At the r²SCAN+rVV10 level, an N atom (bonded to H, C and N, and to Ta of the surface) of intact adsorbed benzotriazole on distorted form of the adsorbate-free c-TaN(100) surface (adsorbed at a surface density of 0.65 × 10¹⁴ per cm²) (remark: the thin slab distorts; the surface is metastable, as it has a lower form) shows a length of the N–H bond of 1.02 Å, a length of the N–C bond of 1.43 Å, a N–N bond length of 1.51 Å, a bond length between adsorbate N and surface Ta of 2.48 Å and a height h above the top non-H atom of the adsorbate-free slab of 1.6 Å.
According to r²SCAN+rVV10, a surface N atom (bonded to H and 2 Hf, and to Cl of the adsorbate; level with the adsorbate-free surface's top heavy atom) beside reacted Cl2 (split into Cl (on Hf) and Cl (on N)) on amino-functionalized (001) facet of monoclinic-phase HfO2, carrying 3.8 NH2 bridges and 3.8 OH bridges per nm² (adsorbed at a surface density of 0.95 × 10¹⁴ per cm²) (remark: the surface is metastable, as it has a lower form; other products may be lower) has a length of the N–H bond of 1.02 Å, a shortest N-Hf bond distance of 2.26 Å, a longest N–Hf bond length of 2.30 Å and a N–Cl(ads) bond length of 1.74 Å.